## cubic CsRbV₂N₄ (cesium rubidium vanadium nitride) (space group No. 216)
hybrid DFT (HSE06) results
volume: 17.5 Å³/atom

## orthorhombic Ti₃SiC (space group No. 63)
r2SCAN+SOC results
volume: 13.5 Å³/atom

## trigonal intermetallic BaYCu₂Pb₂ (space group No. 164)
DFT (r2SCAN) results
volume: 26.4 Å³/atom

## trigonal In₂AlN₂As (space group No. 156), -1% biaxial strain in the (0001) plane
DFT (r2SCAN) results
volume: 17.3 Å³/atom

## rhombohedral RbKSrCr₂O₈ (space group No. 160), +4.5% biaxial strain in the (0001) plane
SevenNet-0 (machine-learned potential) results
volume: 17.5 Å³/atom

## InGa4P3Sb2 (space group Imm2), -0.8% uniaxial strain along [001]
DFT (r2SCAN) results
volume: 24.5 Å³/atom

## cubic intermetallic MnPtNiGa (space group No. 216), at 4 GPa
MACE-MPA-0 (machine-learned potential) results
volume: 13.5 Å³/atom

## orthorhombic HfZr₃Mo₂Si₄ (hafnium zirconium molybdenum silicide) (space group No. 38)
PET-OMAD-S (machine-learned potential) results
volume: 16.6 Å³/atom

## rhombohedral V₂Nb₂Ge₃ (vanadium niobium germanide) (space group No. 166)
MACE-MPA-0 (machine-learned potential) results
volume: 16.9 Å³/atom

## orthorhombic Zn₃GeS₄ (space group No. 25)
N12 results
volume: 21.0 Å³/atom

## In4Sn3 (space group R-3m)
DFT (r2SCAN) results
volume: 28.6 Å³/atom

## orthorhombic Ca₃ScNP₂ (space group No. 71)
DFT-PBEsol results
volume: 20.2 Å³/atom

## rhombohedral In₆GaN₂Sb₅ (space group No. 160)
MACE-MPA-0 (machine-learned potential) results
volume: 29.3 Å³/atom

## tetragonal intermetallic Mg₄CuGa (space group No. 97), at 2 GPa
DFT (r2SCAN) results
volume: 18.2 Å³/atom

## monoclinic Mn₂GeCl₆ (space group No. 12), spins parallel
r2SCAN+rVV10 results
volume: 23.6 Å³/atom

## trigonal Ge₄Si₇C (space group No. 156), +1.5% biaxial strain in the (0001) plane
PET-MAD-S 1.6 (machine-learned potential) results
volume: 19.7 Å³/atom